DFT results

We ran GGA-PBEsol on CdZrSi$_2$O$_7$ in C2 (-1.5% strain applied along the [100] axis) and found that its mean electron mass is 0.53 electron masses.

When Mn$_2$GeI$_6$ in C2/m is calculated with r²SCAN, the mean electron mass is 1.22 electron masses.

We ran r²SCAN-L on Al4SiC4 in P63mc (-1% biaxial strain in the (0001) plane) and found that its mean electron mass is 0.34 electron masses.

When C2H6O6 in P21/c is calculated with LDA, the mean electron mass is 3.61 electron masses.

When C$_2$As$_2$F$_{12}$N$_2$Te$_4$ in P2$_1$/c (at 2 GPa) is calculated with rVV10, the mean electron mass is 1.20 electron masses.

When LiZrCoSi in F-43m is calculated with r²SCAN, the mean electron mass is 1.86 electron masses.

When CFN in Imm2 (at 1 GPa) is calculated with rVV10, the mean electron mass is 0.79 electron masses.

When Ba3SrGe2O6 in P-3m1 (+1% biaxial strain in the (10-10) plane) is calculated with GGA-PBEsol (remark: doubtful), the mean electron mass is 0.73 electron masses.